Calculated properties

formula, space group, case, method, result
CoNiSi2, P21, "(100) surface, 8.8 Å film", GGA-PBEsol, work function Φ 5.03 eV
Hf2TiSe6, "C2/m, monoclinic", "2D sheet, 1 layer", r2SCAN+D3(BJ), average nearest-neighbour interatomic distance 2.608 angstrom; thickness d from the bottommost to the topmost atom 3.156 angstrom; lattice parameter a 3.692 angstrom; unit cell dimension b 19.16 angstrom
ordered Hg0.8Zn0.2Se, "R3m, rhombohedral", -, Stillinger-Weber (force field), atomic volume 26.9 Å3/atom
orthorhombic Cu2GeSe3 (100), -, 10.1 Å film, GGA-PBE, IP 4.97 eV